Relaxed structures from a DFT study of interstitial C near the interface of SiO2 on the polar faces of 4H-SiC (model 3)

They can include metastable forms and reference structures, such as a clean host or a free molecule. Learned potentials proposed many of the starting structures, and made any amorphous part.

A periodic cell (C92H8O62Si119, charge -1, net moment 1 μB), relaxed in r2SCAN:
281
Lattice="11.0972 0 0 -0.4268 11.089 0 -0.2774 0.1456 26.3739" pbc="T T T"
C 8.043 0.794 0.648
C 4.122 4.501 0.603
C 3.281 7.486 0.573
C 0.047 0.053 0.736
C 5.032 1.526 0.683
C 1.964 2.184 0.738
C 10.134 3.014 0.71
C 7.131 3.765 0.655
C 1.159 5.223 0.73
C 6.317 6.711 0.745
C 5.517 9.652 0.659
C 9.3 5.967 0.769
C 0.339 8.173 0.775
C 8.518 8.983 0.799
C 2.424 10.411 0.833
Si 3.72 2.754 1.221
Si 9.779 1.264 1.256
Si 6.743 2.028 1.287
Si 0.731 3.499 1.318
Si 8.847 4.242 1.295
Si 5.85 4.983 1.288
Si 2.869 5.744 1.254
Si -0.102 6.456 1.347
Si 8.034 7.205 1.323
Si 5.018 7.945 1.28
Si 7.182 10.188 1.344
Si 4.197 10.885 1.267
Si 2.037 8.656 1.357
Si 10.235 9.446 1.388
Si 1.631 0.544 1.607
C 9.734 1.274 3.184
C 6.731 2.019 3.18
C 3.725 2.758 3.152
C 0.75 3.496 3.213
C 8.856 4.234 3.194
C 5.862 4.978 3.18
C 2.886 5.729 3.167
C -0.095 6.457 3.234
C 8.02 7.214 3.212
C 5.014 7.94 3.181
C 2.043 8.663 3.247
C 7.171 10.162 3.22
C 4.174 10.886 3.185
C 10.181 9.423 3.268
C 1.618 0.541 3.397
Si 6.306 0.295 3.832
Si 8.442 2.507 3.819
Si 5.44 3.253 3.804
Si 2.461 3.998 3.814
Si 10.567 4.733 3.843
Si 7.579 5.472 3.82
Si 4.587 6.214 3.816
Si 6.728 8.431 3.83
Si 3.747 9.166 3.846
Si 3.348 1.045 3.872
Si 0.315 1.79 3.892
Si 1.612 6.941 3.857
Si 9.729 7.693 3.863
Si 0.771 9.883 3.931
Si 8.884 10.65 3.856
C 6.304 0.289 5.726
C 8.438 2.507 5.72
C 5.444 3.25 5.706
C 2.464 3.994 5.719
C 10.573 4.733 5.739
C 7.58 5.47 5.719
C 4.589 6.211 5.715
C 6.725 8.423 5.726
C 3.743 9.168 5.742
C 8.872 10.643 5.75
C 3.332 1.039 5.759
C 0.322 1.782 5.772
C 1.613 6.944 5.75
C 9.722 7.689 5.755
C 0.763 9.895 5.804
Si 6.726 2.016 6.34
Si 8.865 4.237 6.346
Si 5.867 4.978 6.338
Si 1.613 0.547 6.395
Si 9.714 1.279 6.373
Si 3.743 2.767 6.36
Si 0.759 3.508 6.375
Si 2.889 5.714 6.364
Si -0.094 6.458 6.378
Si 8.01 7.194 6.356
Si 5.017 7.93 6.359
Si 2.043 8.663 6.399
Si 10.145 9.409 6.401
Si 7.159 10.143 6.36
Si 4.175 10.888 6.373
C 9.716 1.273 8.248
C 6.721 2.01 8.223
C 3.733 2.763 8.241
C 8.871 4.239 8.228
C 5.863 4.976 8.224
C 8.014 7.194 8.239
C 5.012 7.924 8.246
C 7.158 10.133 8.247
C 1.605 0.546 8.287
C 0.762 3.505 8.264
C 2.883 5.713 8.254
C -0.09 6.465 8.267
C 2.037 8.665 8.285
C 10.144 9.412 8.29
C 4.164 10.883 8.253
Si 7.155 3.744 8.829
Si 10.988 0.05 8.925
Si 8.01 0.774 8.861
Si 5.003 1.528 8.869
Si 2.04 2.275 8.917
Si 10.147 2.994 8.872
Si 4.152 4.479 8.884
Si 1.181 5.229 8.909
Si 9.299 5.971 8.874
Si 6.309 6.702 8.861
Si 3.309 7.427 8.912
Si 0.329 8.188 8.935
Si 8.442 8.906 8.913
Si 5.446 9.648 8.878
Si 2.458 10.393 8.908
C 8.003 0.762 10.733
C 7.156 3.744 10.69
C 6.315 6.702 10.738
C 4.989 1.526 10.751
C 2.039 2.279 10.825
C 10.145 2.983 10.75
C 4.142 4.476 10.776
C 1.173 5.23 10.807
C 9.313 5.974 10.757
C 3.3 7.417 10.815
C 0.332 8.201 10.85
C 8.45 8.895 10.824
C 5.442 9.639 10.76
C 2.452 10.394 10.796
C 10.551 11.144 10.832
Si 6.718 2.012 11.284
Si 8.874 4.236 11.306
Si 5.869 4.974 11.308
Si 1.601 0.546 11.437
Si 9.669 1.286 11.437
Si 0.734 3.505 11.424
Si 8.019 7.149 11.435
Si 5.021 7.907 11.386
Si 7.152 10.129 11.388
Si 4.167 10.88 11.386
Si 3.752 2.77 11.479
Si 2.869 5.689 11.477
Si -0.089 6.471 11.456
Si 2.051 8.68 11.475
Si 10.143 9.428 11.51
C 6.71 1.991 13.092
C 8.894 4.248 13.123
C 5.849 4.978 13.122
C 1.599 0.568 13.307
C 0.696 3.511 13.305
C 5.027 7.871 13.256
C 7.137 10.106 13.261
C 4.185 10.873 13.26
C 9.618 1.299 13.37
C 2.86 5.666 13.43
C -0.067 6.485 13.365
C 8.021 7.104 13.362
C 2.085 8.698 13.389
C 3.777 2.774 13.464
C 10.145 9.453 13.464
Si 6.312 0.325 13.769
Si 6.734 8.348 13.849
Si 3.345 1.006 13.919
Si 0.255 1.782 13.876
Si 8.279 2.65 13.863
Si 5.637 3.292 13.896
Si 10.498 4.765 13.884
Si 7.529 5.258 13.881
Si 4.624 6.131 13.866
Si 1.648 6.985 14.026
Si 9.712 7.679 14.009
Si 3.849 9.15 13.95
Si 0.813 9.957 14.039
Si 8.773 10.66 14.01
Si 2.365 3.912 14.085
C 7.157 3.724 15.108
O 6.421 0.55 15.382
O 3.389 0.797 15.524
O 0.187 1.811 15.487
O 10.134 4.913 15.49
O 4.844 5.929 15.475
H 9.702 7.661 15.49
O 6.691 8.258 15.472
O 4.217 9.127 15.578
O 8.434 10.695 15.641
O 1.991 3.683 15.707
O 1.763 7.18 15.657
O 1.067 10.09 15.663
H 7.162 3.72 16.194
Si 5.529 8.746 16.502
Si 7.08 11.117 16.463
Si 0.976 2.663 16.639
Si 2.002 11.104 16.595
Si 10.435 4.949 17.083
Si 4.693 6.038 17.077
Si 1.841 6.763 17.227
O 6.282 9.954 17.282
O 7.842 1.235 17.462
O -0.189 3.462 17.465
O 0.578 5.854 17.483
O 3.159 5.882 17.488
O 5.212 7.52 17.503
C 1.642 1.307 17.597
O 5.486 4.841 17.794
O 2.857 10.429 17.787
O 9.274 5.624 17.997
O 1.795 7.867 18.391
O 1.865 1.13 18.893
Si 7.593 1.707 18.971
O 7.069 3.238 19.044
Si 5.733 4.143 19.234
Si 9.599 6.36 19.437
O 10.52 7.7 19.438
Si 2.472 10.758 19.393
O 6.514 0.76 19.728
O 9.016 1.585 19.741
O 4.493 3.217 19.71
Si 0.933 8.284 19.713
O 1.116 9.877 19.842
O 3.672 9.574 19.885
O 8.158 6.803 20.003
O 10.345 5.215 20.336
O 5.979 5.325 20.307
O 3.511 0.781 20.492
O 5.855 7.998 20.507
Si 6.74 6.68 20.762
Si 4.006 2.235 20.932
Si 4.67 9.032 20.989
O 1.372 7.633 21.157
Si 9.133 1.638 21.344
Si 6.306 0.681 21.352
O 5.321 1.873 21.836
O 9.466 3.144 21.781
Si 10.338 4.496 21.779
O 5.435 10.273 21.754
O 2.982 3.069 21.867
O 10.237 0.647 21.981
O 7.743 1.095 21.99
O 2.826 5.724 22.1
O 3.831 8.156 22.074
O 7.088 6.478 22.345
Si 2.487 7.305 22.278
O 0.698 4.199 22.391
Si 2.293 4.296 22.635
O 9.58 5.497 22.78
O 8.763 9.643 23.237
Si 8.212 6.025 23.398
Si 9.539 11.057 23.414
O 2.031 7.591 23.861
O -0.101 10.992 24.113
O 2.638 4.259 24.244
O 8.691 7.284 24.281
Si 8.085 8.748 24.401
O 9.075 0.826 24.456
O 7.649 4.991 24.482
O 6.478 8.636 24.518
O 7.212 2.458 24.64
O 5.221 4.047 24.618
O 3.978 9.117 24.686
O 5.981 11.125 24.656
O 4.12 6.405 24.764
Si 3.191 7.729 25.029
Si 3.899 4.826 25.107
Si 7.63 1.006 25.16
Si 6.728 3.877 25.171
Si 5.403 9.69 25.171
Si 0.836 0.385 25.551
O 1.372 1.962 25.692
O 8.574 9.432 25.778
O 1.762 10.547 25.783
H 4.758 1.654 25.958
H 9.892 3.178 25.985
H 0.834 5.362 26.005
H 6.06 6.853 26.024
H 9.055 6.133 26.053
H 0.063 8.33 26.051

A periodic cell (C92H8O62Si119), relaxed in r2SCAN:
281
Lattice="11.0972 0 0 -0.4268 11.089 0 -0.2774 0.1456 26.3739" pbc="T T T"
C 4.131 4.502 0.647
C 3.279 7.479 0.575
C 0.04 0.053 0.737
C 8.03 0.789 0.662
C 5.027 1.526 0.696
C 1.961 2.186 0.744
C 10.13 3.013 0.715
C 7.127 3.764 0.669
C 1.158 5.224 0.742
C 5.505 9.647 0.666
C 9.299 5.967 0.778
C 6.318 6.71 0.759
C 0.334 8.173 0.78
C 8.512 8.982 0.816
C 2.417 10.41 0.831
Si 3.717 2.752 1.242
Si 9.772 1.264 1.262
Si 6.736 2.027 1.305
Si 0.727 3.5 1.325
Si 8.847 4.242 1.305
Si 5.856 4.986 1.317
Si 2.865 5.743 1.275
Si 8.033 7.204 1.339
Si 5.015 7.94 1.292
Si 4.188 10.886 1.276
Si -0.104 6.457 1.358
Si 2.032 8.656 1.359
Si 10.232 9.447 1.399
Si 7.173 10.184 1.358
Si 1.626 0.545 1.61
C 9.732 1.278 3.188
C 6.729 2.023 3.193
C 3.725 2.761 3.165
C 0.75 3.5 3.219
C 8.857 4.239 3.203
C 5.866 4.983 3.199
C 2.885 5.735 3.18
C -0.095 6.462 3.242
C 8.021 7.218 3.224
C 5.012 7.943 3.189
C 2.043 8.666 3.249
C 7.167 10.164 3.23
C 4.171 10.889 3.191
C 10.181 9.428 3.275
C 1.617 0.545 3.4
Si 6.304 0.299 3.841
Si 8.443 2.512 3.827
Si 5.44 3.257 3.817
Si 2.46 4.003 3.823
Si 7.583 5.477 3.834
Si 4.587 6.218 3.829
Si 6.727 8.433 3.84
Si 3.346 1.048 3.88
Si 0.314 1.795 3.896
Si 10.568 4.738 3.85
Si 1.611 6.947 3.866
Si 9.73 7.698 3.872
Si 3.745 9.17 3.852
Si 0.771 9.887 3.936
Si 8.883 10.655 3.863
C 6.306 0.297 5.733
C 8.443 2.516 5.726
C 5.448 3.259 5.714
C 2.466 4.004 5.726
C 10.578 4.743 5.745
C 7.585 5.479 5.729
C 4.592 6.22 5.724
C 6.727 8.431 5.734
C 3.744 9.176 5.748
C 3.334 1.048 5.765
C 0.326 1.791 5.777
C 1.615 6.955 5.758
C 9.725 7.699 5.763
C 0.766 9.904 5.809
C 8.875 10.651 5.755
Si 6.73 2.026 6.343
Si 5.872 4.988 6.344
Si 1.616 0.556 6.399
Si 9.719 1.288 6.376
Si 3.746 2.777 6.362
Si 0.763 3.517 6.379
Si 8.871 4.247 6.352
Si 2.892 5.725 6.37
Si -0.091 6.468 6.384
Si 8.014 7.204 6.363
Si 5.02 7.94 6.366
Si 2.046 8.673 6.404
Si 10.149 9.419 6.406
Si 7.163 10.152 6.363
Si 4.176 10.897 6.376
C 6.729 2.025 8.224
C 3.74 2.778 8.243
C 8.88 4.254 8.233
C 5.87 4.991 8.229
C 8.021 7.208 8.247
C 7.165 10.146 8.249
C 1.612 0.558 8.292
C 9.724 1.285 8.252
C 0.769 3.518 8.268
C 2.889 5.728 8.261
C -0.084 6.48 8.275
C 5.017 7.939 8.254
C 2.041 8.679 8.293
C 10.152 9.424 8.297
C 4.169 10.897 8.256
Si 7.164 3.76 8.829
Si 10.996 0.062 8.927
Si 8.016 0.788 8.855
Si 5.011 1.544 8.863
Si 2.048 2.287 8.915
Si 10.154 3.009 8.871
Si 4.16 4.493 8.882
Si 1.187 5.244 8.909
Si 9.306 5.986 8.881
Si 6.316 6.718 8.864
Si 3.313 7.444 8.917
Si 0.336 8.201 8.943
Si 8.45 8.921 8.918
Si 5.453 9.665 8.876
Si 2.464 10.406 8.912
C 8.01 0.779 10.726
C 5.002 1.546 10.743
C 10.156 3.001 10.749
C 7.171 3.765 10.69
C 6.324 6.725 10.742
C -0.107 0.071 10.838
C 2.052 2.293 10.823
C 4.153 4.495 10.775
C 1.181 5.248 10.809
C 9.324 5.995 10.769
C 3.305 7.44 10.826
C 8.461 8.914 10.833
C 5.451 9.665 10.757
C 2.462 10.41 10.807
C 0.341 8.217 10.864
Si 6.729 2.033 11.272
Si 8.889 4.256 11.309
Si 5.883 4.993 11.3
Si 1.615 0.563 11.438
Si 9.673 1.301 11.42
Si 0.747 3.521 11.409
Si 8.027 7.17 11.442
Si 5.031 7.937 11.376
Si 7.161 10.15 11.383
Si 4.178 10.907 11.379
Si 3.768 2.785 11.465
Si 2.879 5.706 11.467
Si -0.078 6.487 11.468
Si 2.054 8.7 11.492
Si 10.155 9.446 11.517
C 6.724 2.019 13.079
C 8.918 4.272 13.131
C 5.866 5.002 13.115
C 5.034 7.916 13.243
C 1.618 0.593 13.321
C 9.621 1.314 13.342
C 0.72 3.525 13.289
C 7.148 10.132 13.257
C 4.199 10.91 13.256
C 2.879 5.681 13.421
C -0.048 6.499 13.394
C 8.029 7.13 13.378
C 2.086 8.726 13.433
C 3.802 2.789 13.451
C 10.161 9.473 13.484
Si 6.332 0.359 13.761
Si 0.25 1.798 13.832
Si 8.293 2.669 13.848
Si 4.643 6.175 13.82
Si 6.74 8.382 13.848
Si 3.369 1.033 13.927
Si 5.655 3.316 13.886
Si 10.529 4.767 13.886
Si 7.544 5.28 13.882
Si 3.855 9.195 13.935
Si 2.398 3.917 14.044
Si 1.676 6.992 14.047
Si 9.725 7.696 14.026
Si 8.785 10.68 13.997
Si 0.816 10 14.076
C 7.175 3.738 15.099
O 6.464 0.604 15.374
O 0.109 1.834 15.443
O 4.885 6.073 15.423
O 10.245 4.825 15.518
H 9.714 7.663 15.51
O 6.676 8.332 15.478
O 3.429 0.835 15.55
O 4.205 9.251 15.561
O 8.464 10.713 15.633
O 2.048 3.619 15.676
O 1.861 7.12 15.693
O 1.037 10.227 15.723
H 7.2 3.728 16.181
Si 7.12 11.157 16.448
Si 1.024 2.608 16.519
Si 5.511 8.869 16.474
Si 2.419 0.15 16.615
Si 4.824 6.18 17.012
Si 10.564 4.831 17.1
Si 1.987 6.619 17.232
O 6.281 10.037 17.286
O 1.7 1.414 17.351
O 7.929 1.225 17.483
O -0.021 3.353 17.504
O 0.717 5.726 17.509
O 3.341 5.759 17.483
O 5.084 7.703 17.494
O 5.965 5.233 17.621
O 2.704 10.516 17.866
O 9.385 5.454 18.017
O 1.944 7.709 18.428
C 4.524 3.062 18.917
O 7.232 3.293 18.91
Si 5.956 4.294 18.932
Si 7.606 1.722 18.963
O 10.595 7.504 19.421
Si 9.67 6.171 19.461
Si 2.522 10.416 19.47
O 6.434 0.864 19.722
Si 0.994 8.041 19.71
O 8.964 1.565 19.828
O 1.129 9.653 19.832
O 8.245 6.642 20.029
O 3.803 9.544 19.95
O 4.075 3.128 20.151
O 2.861 0.736 20.286
O 6.036 5.228 20.258
O 10.419 5.047 20.378
O 5.941 7.875 20.383
Si 6.805 6.561 20.742
Si 4.812 8.854 21.003
Si 3.559 1.905 21.137
O 1.476 7.431 21.142
Si 6.227 0.573 21.322
Si 9.002 1.648 21.431
O 5.625 10.092 21.686
O 4.898 1.342 21.837
O 9.36 3.137 21.902
Si 10.291 4.448 21.872
O 10.1 0.625 22.01
O 7.546 1.201 22.021
O 3.932 7.934 22.004
O 2.685 2.727 22.202
O 2.833 5.488 22.158
O 7.042 6.447 22.344
Si 2.572 7.097 22.285
O 0.599 4.16 22.591
O 9.534 5.553 22.741
Si 2.193 4.147 22.822
O 8.754 9.609 23.259
Si 8.167 6.016 23.413
Si 9.506 11.031 23.453
O 2.091 7.5 23.82
O -0.116 11.013 24.109
O 8.639 7.262 24.309
O 2.593 4.228 24.399
Si 8.058 8.733 24.427
O 9.03 0.803 24.47
O 7.63 4.954 24.472
O 6.452 8.631 24.524
O 5.197 4.011 24.638
O 7.184 2.441 24.653
O 3.966 9.092 24.663
O 5.945 11.116 24.661
O 4.144 6.374 24.781
Si 3.206 7.695 25.036
Si 7.592 0.991 25.185
Si 6.71 3.859 25.193
Si 3.905 4.808 25.175
Si 5.378 9.681 25.186
Si 0.83 0.387 25.558
O 1.37 1.96 25.697
O 8.556 9.426 25.791
O 1.754 10.544 25.778
H 4.751 1.658 25.971
H 9.887 3.181 25.99
H 0.836 5.367 26.017
H 6.063 6.845 26.039
H 9.054 6.133 26.062
H 0.053 8.33 26.056

A periodic cell (C92H8O62Si119), relaxed in r2SCAN:
281
Lattice="11.0972 0 0 -0.4268 11.089 0 -0.2774 0.1456 26.3739" pbc="T T T"
C 4.132 4.493 0.597
C 3.278 7.483 0.583
C 0.043 0.05 0.741
C 8.04 0.785 0.661
C 5.035 1.523 0.688
C 1.964 2.182 0.741
C 10.134 3.01 0.72
C 7.143 3.76 0.671
C 1.159 5.219 0.734
C 5.516 9.643 0.667
C 9.302 5.966 0.786
C 6.318 6.706 0.752
C 0.338 8.172 0.782
C 8.515 8.979 0.81
C 2.422 10.408 0.835
Si 3.721 2.749 1.223
Si 9.777 1.261 1.266
Si 6.744 2.024 1.298
Si 0.731 3.496 1.325
Si 8.854 4.24 1.314
Si 5.856 4.978 1.296
Si 2.871 5.737 1.254
Si 8.033 7.202 1.335
Si 5.017 7.939 1.292
Si 4.195 10.882 1.272
Si -0.1 6.455 1.358
Si 2.033 8.656 1.366
Si 10.233 9.444 1.397
Si 7.18 10.182 1.359
Si 1.63 0.542 1.612
C 9.732 1.275 3.192
C 6.729 2.019 3.19
C 3.725 2.759 3.155
C 0.749 3.497 3.22
C 8.857 4.235 3.209
C 5.862 4.978 3.187
C 2.887 5.728 3.169
C -0.095 6.458 3.243
C 8.018 7.215 3.222
C 5.012 7.94 3.189
C 7.168 10.162 3.232
C 4.172 10.887 3.19
C 2.041 8.665 3.254
C 10.178 9.424 3.275
C 1.616 0.542 3.402
Si 6.303 0.297 3.84
Si 8.441 2.508 3.829
Si 5.439 3.254 3.811
Si 2.46 3.999 3.818
Si 7.578 5.474 3.829
Si 4.585 6.214 3.822
Si 6.725 8.431 3.84
Si 3.346 1.047 3.877
Si 0.312 1.792 3.898
Si 10.567 4.735 3.852
Si 1.612 6.942 3.862
Si 9.727 7.695 3.87
Si 3.745 9.168 3.852
Si 0.769 9.885 3.937
Si 8.881 10.652 3.864
C 6.3 0.294 5.735
C 8.435 2.511 5.73
C 5.441 3.255 5.713
C 2.462 3.999 5.725
C 10.571 4.738 5.747
C 7.577 5.475 5.727
C 4.586 6.217 5.721
C 6.721 8.428 5.735
C 3.74 9.174 5.749
C 3.328 1.045 5.765
C 0.319 1.787 5.779
C 1.611 6.95 5.756
C 9.719 7.695 5.762
C 0.76 9.901 5.811
C 8.867 10.647 5.758
Si 6.722 2.022 6.346
Si 5.864 4.984 6.343
Si 1.609 0.553 6.399
Si 9.711 1.284 6.379
Si 3.74 2.773 6.364
Si 0.756 3.513 6.379
Si 8.862 4.243 6.351
Si 2.887 5.72 6.368
Si -0.097 6.464 6.381
Si 8.006 7.2 6.362
Si 5.014 7.937 6.365
Si 2.04 8.67 6.402
Si 10.141 9.416 6.406
Si 7.154 10.149 6.367
Si 4.171 10.894 6.378
C 6.716 2.019 8.232
C 3.729 2.772 8.249
C 8.867 4.248 8.235
C 5.858 4.986 8.231
C 8.009 7.204 8.246
C 1.601 0.556 8.295
C 9.711 1.281 8.256
C 0.757 3.514 8.27
C 2.88 5.724 8.26
C -0.094 6.476 8.272
C 5.008 7.936 8.255
C 2.032 8.677 8.291
C 10.139 9.422 8.297
C 7.152 10.143 8.257
C 4.159 10.894 8.262
Si 7.149 3.754 8.833
Si 10.983 0.06 8.928
Si 8.004 0.784 8.866
Si 4.998 1.538 8.874
Si 2.035 2.284 8.919
Si 10.141 3.004 8.873
Si 4.149 4.489 8.885
Si 1.176 5.24 8.907
Si 9.294 5.981 8.876
Si 6.303 6.713 8.865
Si 3.304 7.44 8.912
Si 0.325 8.198 8.936
Si 8.437 8.917 8.917
Si 5.439 9.661 8.886
Si 2.454 10.405 8.914
C 7.996 0.775 10.743
C 7.149 3.757 10.697
C 6.308 6.718 10.745
C 10.973 0.07 10.841
C 4.983 1.539 10.763
C 2.033 2.292 10.833
C 10.138 2.996 10.754
C 4.137 4.49 10.78
C 1.167 5.245 10.807
C 9.308 5.987 10.762
C 3.294 7.437 10.818
C 8.443 8.909 10.831
C 5.431 9.658 10.776
C 2.446 10.411 10.809
C 0.328 8.216 10.853
Si 6.711 2.026 11.291
Si 8.866 4.25 11.303
Si 5.864 4.989 11.309
Si 1.595 0.56 11.443
Si 9.661 1.299 11.437
Si 0.726 3.522 11.415
Si 8.013 7.163 11.436
Si 5.014 7.923 11.39
Si 7.144 10.143 11.393
Si 4.156 10.9 11.405
Si 3.748 2.784 11.477
Si 2.865 5.71 11.462
Si -0.094 6.487 11.451
Si 2.044 8.698 11.476
Si 10.137 9.441 11.506
C 6.702 2.006 13.104
C 8.885 4.263 13.122
C 5.843 4.995 13.126
C 1.591 0.586 13.327
C 0.689 3.533 13.302
C 5.017 7.892 13.265
C 7.127 10.12 13.269
C 4.168 10.901 13.3
C 9.611 1.313 13.379
C 2.858 5.695 13.409
C -0.07 6.506 13.366
C 8.016 7.119 13.366
C 2.076 8.722 13.4
C 3.77 2.795 13.474
C 10.139 9.467 13.465
Si 6.309 0.343 13.785
Si 0.244 1.802 13.862
Si 8.271 2.667 13.867
Si 5.635 3.313 13.902
Si 10.483 4.791 13.868
Si 7.523 5.276 13.883
Si 4.619 6.15 13.862
Si 6.727 8.36 13.851
Si 3.327 1.039 13.952
Si 2.371 3.96 14.032
Si 1.647 7.005 14.018
Si 9.706 7.695 14.009
Si 3.84 9.168 13.962
Si 0.797 9.971 14.039
Si 8.767 10.668 14.005
C 7.154 3.745 15.115
O 6.431 0.558 15.403
O 0.189 1.867 15.487
O 10.103 4.954 15.477
O 4.819 5.937 15.476
H 9.703 7.682 15.492
O 6.677 8.251 15.477
O 3.305 0.89 15.591
O 4.201 9.153 15.599
O 8.444 10.672 15.641
O 2.003 3.798 15.677
O 1.804 7.199 15.652
O 1.034 10.109 15.691
H 7.162 3.74 16.2
Si 0.96 2.837 16.54
Si 5.52 8.743 16.503
Si 7.094 11.096 16.464
Si 1.94 11.123 16.613
Si 10.395 5.026 17.063
Si 4.679 6.035 17.076
Si 1.855 6.766 17.212
O 6.278 9.945 17.288
O -0.188 3.548 17.441
O 7.904 1.191 17.471
O 3.144 5.846 17.495
O 0.531 5.945 17.456
O 5.171 7.527 17.509
C 1.491 1.397 17.594
O 5.498 4.855 17.793
O 2.798 10.487 17.825
O 9.25 5.657 18.018
O 1.845 7.858 18.404
O 1.148 1.261 18.754
Si 7.627 1.672 18.967
O 7.077 3.193 18.992
Si 5.76 4.109 19.202
Si 9.64 6.336 19.469
O 10.546 7.694 19.458
Si 2.671 10.498 19.45
O 6.552 0.708 19.72
O 4.513 3.178 19.652
Si 0.971 8.205 19.739
O 9.032 1.597 19.767
O 3.918 9.546 19.884
O 1.268 9.794 19.914
O 3.287 0.866 20.142
O 8.227 6.736 20.111
O 6.033 5.235 20.323
O 10.435 5.185 20.312
O 5.935 7.882 20.573
Si 3.946 2.182 20.813
Si 6.805 6.555 20.836
Si 4.821 8.941 21.069
O 1.412 7.539 21.161
Si 6.337 0.629 21.34
Si 9.13 1.674 21.371
O 5.153 1.644 21.754
O 2.958 3.024 21.769
O 9.501 3.172 21.801
Si 10.402 4.506 21.781
O 5.582 10.195 21.781
O 10.19 0.636 21.997
O 7.695 1.213 21.995
O 2.907 5.683 22.106
O 3.842 8.149 22.073
Si 2.524 7.25 22.302
O 0.751 4.197 22.404
O 7.097 6.333 22.416
Si 2.35 4.251 22.619
O 9.662 5.557 22.745
O 8.746 9.629 23.25
Si 8.288 5.973 23.438
Si 9.52 11.044 23.437
O 2.036 7.572 23.855
O -0.113 10.991 24.118
O 2.733 4.18 24.21
O 8.691 7.267 24.302
Si 8.071 8.728 24.415
O 9.054 0.827 24.458
O 7.838 4.879 24.513
O 6.464 8.602 24.518
O 5.315 4.155 24.599
O 7.145 2.417 24.659
O 3.97 9.11 24.685
O 5.984 11.09 24.656
O 4.101 6.409 24.763
Si 3.18 7.728 25.049
Si 3.942 4.824 25.104
Si 7.613 0.983 25.18
Si 6.786 3.871 25.193
Si 5.4 9.666 25.184
Si 0.831 0.384 25.559
O 1.368 1.96 25.695
O 8.551 9.429 25.784
O 1.756 10.543 25.785
H 4.766 1.65 25.963
H 9.888 3.181 25.995
H 0.828 5.36 26.009
H 6.059 6.851 26.031
H 9.059 6.126 26.072
H 0.06 8.329 26.058
